First-principles data

Cs₂GeCl₆ in Fm-3m, #225, H interstitial (Hᵢ) by DD-RSH-CAM → ε(1+/0) − E_v 4.36 eV, E_c − ε(1+/0) 1.13 eV, ε(0/1-) − E_v 4.60 eV, E_c − ε(0/1-) 0.89 eV
Hf6N5 in C2/m, (001) surface, ending in 3 Hf over 3 N by r2SCAN → work function φ 4.62 eV
NaLa₂IrO₆ (0 1 0) surface in P2₁/c, #14, O-terminated, with O and La beneath by r2SCAN → E_surf 1.25 J/m^2
Zn₄SeS₃ in R3m, #160, vacancy on the Se sublattice (V(Se)), in the growth that favours it most by r²SCAN with HSE06 band edges (remark: further charges may be stable) → formation energy with the Fermi level at midgap 1.50 eV
rock-salt YSe in Fm-3m, #225, Se_Y–Y_Se double antisite, charge: 0 by r2SCAN → site-exchange energy for two neighboring atoms 8.32 eV
Zr₈Co₂IrCu (0 1 0) surface in C222, #21, terminated by a half-occupied layer of Zr, with 2 Zr beneath by r2SCAN → work function φ 3.23 eV
BaAg₂SnSe₄ (0 0 1) surface in I222, #23, AgSe₂-terminated, with BaSn beneath, from the bulk band edges by HSE06 → CBM depth below vacuum 3.99 eV
CaFe2O4-type CaCo₂O₄, substitutional La impurity at the Ca site (La(Ca)) by DD-RSH-CAM (remark: further charges may be stable) → ε(1+/0) − E_v 2.74 eV, E_c − ε(1+/0) 2.62 eV
bodieite (Bi₂(SO₄)(TeO₃)₂), substitutional Cl impurity at the O site (Cl(O)), site 8f at 0.2 0.27 0.62 by r²SCAN with HSE06 band edges (remark: further charges may be stable) → unpaired electron count at charge +1 0.00, unpaired electron count at charge 0 1, unpaired electron count at charge -1 0.00
C12H10MgO5S in C2/c, N on O's site, site 8f at 0.02 0.24 0.97, in equilibrium with the phases into which the crystal would decompose by r²SCAN+rVV10 with HSE06 band edges → formation energy with the Fermi level at midgap 2.71 eV
AgBS2 in R3c, interstitial Ag, in the growth that favours it most by r²SCAN with HSE06 band edges (remark: further charges may be stable) → ΔE_f(q = +1) with the Fermi energy at the VBM -0.25 eV, ΔE_f(q = 0) with the Fermi energy at the VBM 1.81 eV, ΔE_f(q = -1) with the Fermi energy at the VBM 3.78 eV
GaAs, Zn-Sn pair (Zn(Ga)–Sn(Ga)) by r2SCAN → lowest energy found relative to the nearest-neighbour configuration for defects 5.67 Å apart in charge state 0 0.08 eV
C₈H₈BF₂LiN₂O₄ (1 1 0) surface in P2₁/m, #11, F-terminated, with H (out of CH₂), BO (out of BOF), F (out of NF), C, H, COH (out of COH₃), CO (out of COH) and C₂H beneath, from the bulk band edges by HSE06 → CBM depth below vacuum 3.29 eV
Rb₃PdH₅ in P4/mbm, #127, interstitial H (Hᵢ), in equilibrium with the phases into which the crystal would decompose by r²SCAN with HSE06 band edges → formation energy with the Fermi level at midgap 0.96 eV
YFe₆Ga₆ (1 0 1) surface in Immm, #71, terminated by a half-occupied layer of Ga, with Ga and 4 Fe beneath by r2SCAN → work function φ 4.35 eV
Ti3Al0.25Si0.75C2 in P63/mmc, random alloy by r2SCAN → mixing enthalpy -0.7 meV per atom, regular solution parameter Ω -0.023 eV per shared site, ρ 4.45 g cm⁻³, volume in excess of the Vegard's law prediction -0.1 %